InTaO3 in C2/m, electrons | r2SCAN+SOC | Seebeck coefficient at 300 K (doping 1e+18 per cm³) -496 μV/K | Seebeck coefficient at 300 K (doping 1e+19 per cm³) -300 μV/K | Seebeck coefficient at 300 K (doping 1e+20 per cm³) -128 μV/K | Seebeck coefficient at 300 K (doping 1e+21 per cm³) -50 μV/K
orthorhombic W3Ti in Immm | PBEsol+SOC | superconducting temperature at other mu star (0.10) 0.30 K | superconducting temperature at other mu star (0.16) 0.00 K